DFT results

Formula	Space group	Case	Functional	Calculated largest energy gap near the Fermi level [eV]	Calculated gap between the highest occupied and lowest unoccupied levels [eV]
In$_2$Al$_3$P$_3$As$_2$	Imm2, orthorhombic	-	DFT (LDA)	1.123	1.123
Si$_7$CGe$_6$	R3, rhombohedral	Al$_{\mathrm{Si}}$ defect (site 3 of 3), 1-in-14 replacement	DFT-PBEsol	0.357	0.000